DFT results

Compound & Space group & System & Theory & Remark & Substitution energy [eV] \\
\hline
Li$_{2}$TaNbO$_{6}$ & R3 & $\mathrm{Hg_{Li}}$ (site 1 of 2), 1 of 8 replaced & GGA-PBEsol & doubtful: it includes the strain energy of another functional's geometry & 5.27 \\
HfZrSi$_{2}$O$_{8}$ & I$\bar{4}$ & $\mathrm{Cl_{O}}$ (site 1 of 2), 1 of 16 replaced & r²SCAN & doubtful: it includes the strain energy of another functional's geometry & 6.60 \\
Nb4VSe8 & P63/mmc & P substituting for Se (3-fold site), 1 in 16 & r²SCAN & - & 1.32 \\
Y$_{2}$ScInN$_{4}$ & P2/m & $\mathrm{Zr_{Y}}$ (site 1 of 2), 1 of 8 replaced & GGA-PBEsol & doubtful & -0.12 \\
Re$_{2}$MoO$_{9}$ & Cmmm & $\mathrm{N_{O}}$ (site 3 of 4), 1 of 18 replaced & WC & doubtful: it includes the strain energy of another functional's geometry & 3.43 \\
Ga$_{2}$NP & P3m1 & $\mathrm{C_{P}}$, 1 of 9 replaced & LDA & doubtful: it includes the strain energy of another functional's geometry & 1.27 \\
CdZnSSe & P3m1 & $\mathrm{In_{Cd}}$ (next to 1 S and 3 Se), 1 of 8 replaced & GGA-PBE & - & 0.83 \\
rock salt zirconium carbide & - & $\mathrm{P_{C}}$, 1 of 16 replaced & LDA & doubtful: it includes the strain energy of another functional's geometry & -0.09 \\
actinium nitride & P6$_{3}$mc & $\mathrm{O_{N}}$, 1 of 24 replaced & r²SCAN & - & -3.36 \\
WMoS$_{3}$Se & P3m1 & $\mathrm{Re_{Mo}}$, 1 of 4 replaced & r2SCAN+rVV10 & - & 1.94 \\
Ge$_{3}$Si$_{3}$C$_{2}$ & R3m & $\mathrm{Sb_{Si}}$ (next to 3 C and 1 Si), 1 of 12 replaced & GGA-PBE & - & 0.98 \\
LaTaN$_{2}$O & Fmmm & $\mathrm{C_{N}}$ (6-fold site), 1 of 12 replaced & GGA-PBEsol & - & 3.70 \\
Ga$_{4}$As$_{3}$N & P$\bar{4}$3m & $\mathrm{P_{As}}$, 1 of 12 replaced & PET-MAD-S 1.6 (machine-learned potential) & - & -0.25 \\
Al$_{2}$InGaP$_{3}$As & Cm & $\mathrm{Cd_{Al}}$ (next to 2 As and 2 P), 1 of 12 replaced & LDA & doubtful: it includes the strain energy of another functional's geometry & 1.98 \\
NiAs-type PtSn & - & $\mathrm{Au_{Pt}}$, 1 of 16 replaced & SevenNet-0 (machine-learned potential) & - & 0.87 \\
Ru$_{4}$AsP & P4mm & $\mathrm{Ge_{As}}$, 1 of 4 replaced & PET-OMAD-S (machine-learned potential) & - & -0.09 \\
InGaSe2 & P-3m1 & Ge substituting for Ga, under -1.2% of biaxial strain in the (0001) plane, 1 in 8 & MACE-MPA-0+D3(BJ) (machine-learned potential) & - & 0.95 \\
AlBSb2 & R3m & Ga substituting for Al, 1 in 7 & PET-OMat-S (machine-learned potential) & - & -0.07 \\
GaAl$_{4}$P$_{5}$ & Cm & $\mathrm{As_{P}}$ (site 3 of 5), 1 of 15 replaced & PW91 & doubtful: it includes the strain energy of another functional's geometry & 0.31 \\
WMoS4 & P-6m2 & Fe substituting for Mo, under +2% of biaxial strain in the (0001) plane, 1 in 4 & GGA-PBEsol & doubtful: it includes the strain energy of another functional's geometry & 2.92 \\
zinc-blende InAs & F-43m & Ga substituting for In, 1 in 16 & LDA & doubtful & -0.14 \\
Ga3AlAs3Sb & Amm2 & Pb substituting for Al, 1 in 4 & r²SCAN & doubtful & 1.69 \\
Fe$_{3}$Sn & Fm$\bar{3}$m & $\mathrm{In_{Sn}}$, 1 of 8 replaced & PET-OMat-S (machine-learned potential) & - & 0.53 \\
NbSnS2 & P63/mmc & In substituting for Sn, 1 in 8 & WC & doubtful: it includes the strain energy of another functional's geometry & 0.05 \\